DFT results

At the r2SCAN+rVV10 level, Cr2RuSb6 (Pnnm) shows a density of 7.71 g/cm³, an energy above the convex hull of competing phases of 29 meV/atom, a cohesion energy of 3.58 eV atom⁻¹ and a DOS(EF) of 0.20 per eV per atom.

According to r²SCAN, tetragonal ZrO2 (without spin polarization) has a density of 6.04 g/cm³ and a cohesion energy of 7.51 eV atom⁻¹. Experiment gives ZrO2 (monoclinic, P21/c) a cohesive energy of 7.63 eV per atom (atomization enthalpy at 298 K, thermochemical cycle). Experiment gives ZrO2 (tetragonal, P42/nmc) a density of 6.1 g/cm³.

According to r2SCAN+rVV10, PbTiO4 (C2/c, no. 15) has a density of 7.76 g/cm³, an energy above the convex hull of competing phases of 61 meV/atom and a cohesion energy of 5.38 eV atom⁻¹.

According to r²SCAN, Y6Mn3Ni7Ga2 (C2/m, no. 12) has a density of 6.88 g/cm³, an energy above the convex hull of competing phases of 91 meV/atom, a cohesion energy of 4.38 eV atom⁻¹ and a DOS(EF) of 0.68 per eV per atom.

At the r²SCAN level, MoAgAsS (P63mc, no. 186) shows a density of 6.83 g/cm³, an energy above the convex hull of competing phases of 61 meV/atom and a cohesion energy of 3.99 eV atom⁻¹.

According to r²SCAN, Sc2Co2Ru2SnSb (P4mm, no. 99) has a density of 8.73 g/cm³, an energy above the convex hull of competing phases of 55 meV/atom, a cohesion energy of 4.98 eV atom⁻¹ and a DOS(EF) of 0.19 per eV per atom.

According to r2SCAN+rVV10, In2Ge2Te5 (Imm2, no. 44) has a density of 5.75 g/cm³, an energy above the convex hull of competing phases of 108 meV/atom and a cohesion energy of 3.05 eV atom⁻¹.

At the r²SCAN level, MoNi2Cu (Pmmm, no. 47) shows a density of 9.60 g/cm³, an energy above the convex hull of competing phases of 79 meV/atom, a cohesion energy of 4.66 eV atom⁻¹ and a DOS(EF) of 0.66 per eV per atom.

At the r²SCAN level, Ca7B2 (P4/mmm, no. 123) shows a density of 1.61 g/cm³, an energy above the convex hull of competing phases of 18 meV/atom, a cohesion energy of 3.11 eV atom⁻¹ and a DOS(EF) of 0.89 per eV per atom.

At the r2SCAN+rVV10 level, MoRuAs2 (P21) shows a density of 9.29 g/cm³, an energy above the convex hull of competing phases of 160 meV/atom, a cohesion energy of 4.90 eV atom⁻¹ and a DOS(EF) of 0.21 per eV per atom.

According to r²SCAN, Na2Nb2Sb2O (I4/mmm, no. 139) has a density of 5.47 g/cm³, an energy above the convex hull of competing phases of 92 meV/atom, a cohesion energy of 4.20 eV atom⁻¹ and a DOS(EF) of 0.41 per eV per atom.

At the r²SCAN level, ZrTi2C (P3m1, no. 156) shows a density of 5.24 g/cm³, an energy above the convex hull of competing phases of 38 meV/atom, a cohesion energy of 6.19 eV atom⁻¹ and a DOS(EF) of 0.59 per eV per atom.

According to r2SCAN+rVV10, PtTi2Te4 (P21/m, no. 11) has a density of 7.47 g/cm³, an energy above the convex hull of competing phases of 101 meV/atom, a cohesion energy of 4.41 eV atom⁻¹ and a DOS(EF) of 0.46 per eV per atom.

At the r2SCAN+U level, HfTi2O5 (C2/m, no. 12) shows a density of 6.02 g/cm³ and an energy above the convex hull of competing phases of 76 meV/atom.

At the r2SCAN+rVV10 level, NiSi2Sb (P3m1) shows a density of 5.16 g/cm³, an energy above the convex hull of competing phases of 125 meV/atom, a cohesion energy of 4.48 eV atom⁻¹ and a DOS(EF) of 0.27 per eV per atom.

According to r²SCAN, CuGa2Si2N5 (Pna21, no. 33) has a density of 5.26 g/cm³, an energy above the convex hull of competing phases of 72 meV/atom and a cohesion energy of 5.07 eV atom⁻¹.

At the r2SCAN+U level, BaRuF5 (P212121, no. 19) shows a density of 5.52 g/cm³ and an energy above the convex hull of competing phases of -17 meV/atom.

At the r2SCAN+rVV10 level, NiCoSnS4 (P3m1, no. 156) shows a density of 4.39 g/cm³, an energy above the convex hull of competing phases of 116 meV/atom, a cohesion energy of 4.10 eV atom⁻¹ and a DOS(EF) of 0.34 per eV per atom.

At the r²SCAN level, SrSc2IrO6 (P63/m, no. 176) shows a density of 5.91 g/cm³, an energy above the convex hull of competing phases of 141 meV/atom and a cohesion energy of 6.14 eV atom⁻¹.

According to r2SCAN+rVV10, Ag4PtSe3 (C2/m, no. 12) has a density of 8.82 g/cm³, an energy above the convex hull of competing phases of 167 meV/atom, a cohesion energy of 3.41 eV atom⁻¹ and a DOS(EF) of 0.19 per eV per atom.

At the r²SCAN level, TlGeSe3 (P1) shows a density of 5.77 g/cm³, an energy above the convex hull of competing phases of 22 meV/atom and a cohesion energy of 3.07 eV atom⁻¹.

At the r2SCAN+rVV10 level, NiAs-type MgTe (P63/mmc, no. 194) shows a density of 4.85 g/cm³, an energy above the convex hull of competing phases of 23 meV/atom and a cohesion energy of 3.17 eV atom⁻¹. Experimentally, MgTe (phase not stated) has a cohesive energy of 571 kJ/mol, or 2.96 eV per atom (heats of formation). Experimentally, MgTe (wurtzite, P63mc) has a density of 3.85 g/cm³.

According to r2SCAN+U, Co2IrO4 (P-4m2) has a density of 8.06 g/cm³ and an energy above the convex hull of competing phases of 121 meV/atom.

According to r2SCAN+U, NiCr3O6 (R-3, no. 148) has a density of 5.35 g/cm³, an energy above the convex hull of competing phases of 29 meV/atom and a DOS(EF) of 0.36 per eV per atom.